Computed values

formula & space group & method & remark & formation energy [eV per atom] \\
\hline
orthorhombic Ba1 F4 Ge1 & Amm2 & RPA@r2SCAN & doubtful: it includes the strain energy of another functional's geometry & -3.04 \\
rhombohedral C1 In1 Sc2 & R3m & r²SCAN & - & -0.70 \\
rhombohedral Hg3 Pb1 S5 Zn1 & R3m & MACE-MPA-0 (machine-learned potential) & - & -0.28 \\
RuPtAl2 & P4/mmm & GGA-PBEsol & - & -0.93 \\